Formula	Symmetry	Case	Method	Remark	Result
Ni2PdV4	Cmmm	-	HSE06 hybrid DFT	-	density of electronic states g(E) within roughly 0.4 eV on either side of the Fermi level 0.696 states/eV per atom; highest zone-center phonon frequency of the computed cell 406.7 cm^-1; formation energy referenced to the P6/mmm phases of V4Ni3 and V4Pd3 1.633 meV atom⁻¹
AlNbRh2	P4/mmm	-	DFT (PBEsol)	-	formation energy -0.8 eV atom⁻¹
BaCaGe(100)	Pnma	4.2 Å slab	r²SCAN+SOC	-	EA 1.9 eV
CaIn2As2O7	R32	S substituting for O (2-fold site), 14.3% S	r2SCAN meta-GGA	-	computed largest eigenvalue gap in the neighborhood of the Fermi level 2.257 eV; computed HOMO-LUMO energy gap ΔE_HL 2.257 eV
Al2Ni2Se5	P-3m1	two-dimensional crystal, 2L	SCAN+rVV10	not the ground state; doubtful	E_vac − E_F 3.9 eV
Br6CdV2	-	two-dimensional crystal	r²SCAN+rVV10	-	IP 5.4 eV
alpha-sodium antimony disulfide(001)	-	11.3 Å slab	DFT (PBEsol)	-	EA 4.2 eV
BrRhTe	-	neutral Te-site vacancy in a sheet, 36-atom supercell, elemental reference states	HSE06 hybrid DFT	doubtful: it includes the strain energy of another functional's geometry	formation energy E_f 3.5 eV
Ce2Cu2In	P4/mbm	-	HSE12s	-	computed energy band gap 0.0 eV
AlNb8	Fmmm	neutral Al-site vacancy, periodic cell with 36 atoms	r2SCAN meta-GGA	-	density of electronic states g(E) within roughly 0.4 eV on either side of the Fermi level 1.070 states/eV per atom
ZrTeS4	P2/m	-	r²SCAN+rVV10	-	directional harmonic mean hole mass ⟨1/m_h*⟩⁻¹ 0.214 m₀
A15 AuTa3	-	Ag dopant on an Au site, 1 in every 8 substituted	r2SCAN meta-GGA	-	cell parameter a 5.211 Å; ⟨d⟩ from the doped site to its 12 NNs 2.906 Å; relative change in volume per atom 0.006 %
AsGa6P5(10-10)	P31m	17.4 Å slab	HISS	doubtful: it includes the strain energy of another functional's geometry	γ_surf 0.8 J/m^2
ordered Mo0.75W0.25Au2	Imm2	-	EAM (force field)	-	volume 17 Å³/atom
Fe2MnNi3	P4/mmm	-	AM05	-	density of electronic states g(E) within roughly 0.4 eV on either side of the Fermi level 1.141 states/eV per atom; degree of spin polarisation around E_F -17.69 %; maximum spin magnetic moment on a single atom 2.542 Bohr magnetons
BBiS4Sr	P-1	neutral H interstitial defect, 28-atom supercell, elemental reference states	PBEsol+D3(BJ)	doubtful: it includes the strain energy of another functional's geometry	formation energy E_f 1.0 eV